Simulation summary

ordered Hf0.5Ti0.5Ge (Pmma) was studied in WC, where its average DOS within approximately ±0.4 eV of the Fermi level equals 0.533 states/eV per atom.